{"compound": "rhombohedral Ti4WV3C4", "space_group": "R3m, No. 160", "method": "PET-OMAD-S (machine-learned potential)", "remark": "doubtful: the cell is unstable against strain in DFT", "bulk modulus [GPa]": 173}
{"compound": "trigonal Al3As2Bi", "space_group": "P3m1, No. 156", "method": "PET-OMat-S+D3(BJ) (machine-learned potential)", "average volume per atom [Å³/atom]": 25.6}
{"compound": "monoclinic NiAlF6", "space_group": "C2/m, No. 12", "method": "rVV10", "softest optical mode frequency at q = 0 (negative if unstable) [cm^-1]": 125.0}
{"compound": "orthorhombic W3VCN", "space_group": "Imm2, No. 44", "system": "+1.5% biaxial strain in the (010) plane", "method": "PBEsol", "softest optical mode frequency at q = 0 (negative if unstable) [cm^-1]": 101.2}
{"compound": "orthorhombic CaAuAs", "space_group": "Amm2, No. 38", "method": "PET-OMAD-S (machine-learned potential)", "average volume per atom [Å³/atom]": 22.1}
{"compound": "orthorhombic Pb7HgTe8", "space_group": "Pmmm, No. 47", "method": "PET-OMAD-S (machine-learned potential)", "G_VRH [GPa]": 16.14, "isotropic Young's modulus in the Voigt–Reuss–Hill (VRH) scheme [GPa]": 42.92, "Poisson's ratio (Voigt–Reuss–Hill average)": 0.330, "longitudinal wave speed cL in a polycrystal [km s⁻¹]": 2.736, "polycrystalline shear wave velocity [km s⁻¹]": 1.379, "ΘD (elastic) [K]": 144.0}
{"compound": "cubic Sr2ZrMnO6", "space_group": "Fm-3m, No. 225", "method": "DD-PBE0", "remark": "not the ground state", "maximum local spin moment [μB]": 2.806}
{"compound": "trigonal Y2S2Te", "space_group": "P-3m1, No. 164", "method": "PBEsol", "elastic modulus C13 [GPa]": 49.09, "elastic modulus C33 [GPa]": 96.19, "elastic modulus C44 [GPa]": 39.83, "Poisson's ratio (Voigt–Reuss–Hill average)": 0.333, "longitudinal wave speed cL in a polycrystal [km s⁻¹]": 4.566, "polycrystalline shear wave velocity [km s⁻¹]": 2.286}
{"compound": "cubic Na6OTe2", "space_group": "Fm-3m, No. 225", "method": "r²SCAN+D3(BJ)-ATM", "εs": 12.1}
{"compound": "monoclinic Sn7GeAs8Se8", "space_group": "P2, No. 3", "method": "PET-OMat-S+D3(BJ) (machine-learned potential)", "average volume per atom [Å³/atom]": 27.9}
{"compound": "rhombohedral LaGaSe2", "space_group": "R-3m, No. 166", "method": "WC", "bulk modulus [GPa]": 41}
{"compound": "rhombohedral YCrF6", "space_group": "R-3, No. 148", "system": "-3% biaxial strain in the (0001) plane", "method": "r²SCAN", "net magnetization [μB per atom]": 0.38}
{"compound": "trigonal Al3PAs2", "space_group": "P3m1, No. 156", "system": "on the lattice of Al3PSb2", "method": "HSE06", "theoretical bandgap [eV]": 1.72}
{"compound": "trigonal Rb2LiIrBr6", "space_group": "P-3m1, No. 164", "system": "-2.4% biaxial strain in the (11-20) plane", "method": "RS-DDH", "theoretical smallest direct gap [eV]": 4.087}
{"compound": "rhombohedral In2Al2P3As", "space_group": "R3m, No. 160", "system": "-1.5% biaxial strain in the (0001) plane", "method": "r²SCAN+D3(BJ)", "theoretical smallest direct gap [eV]": 1.313}
{"compound": "In2O3", "space_group": "C2/m", "method": "HSE06", "theoretical bandgap [eV]": 2.10, "measured": "In2O3 (Ia-3): band gap 2.8 eV (indirect)"}